DFT results

* InTaS₂ [P6̄m2, No. 187], uniaxially strained by -1.2% along [0001]: TPSS density of states within about 0.2 eV of the Fermi level 0.329 states/eV per atom, mean Fermi velocity 5.076 10⁵ m/s, energy relative to the unstrained cell 1.338 meV/atom, uniaxial stress, positive in tension -1.729 GPa
* FePTe [P2₁/c, No. 14], cell parameters taken from FeAsTe: DFT-HSE06 theoretical smallest direct gap 1.926 eV